Within ωB97X-D3(BJ), gas-phase Ta(N(CH₃)₂)5 + HCOOH → Ta(N(CH₃)₂)4(HCOO) + HN(CH₃)₂ is found to have a d(Ta–O) of the new bond in the first product of 2.21 Å, a Mayer bond order of the new Ta-O bond in the first product of 0.93, a net atomic charge of Ta in the first product by Hirshfeld partitioning of 0.72 e, a d(H–N) of the new bond in the second product of 1.01 Å and a Mayer bond order of the new H-N bond in the second product of 0.98.